First-principles data

r2SCAN+rVV10 predicts that ZrSbS4 (space group C2/m, No. 12) has an interband ε2 (3 eV) of 3.0 and an interband ε2 (5 eV) of 9.5.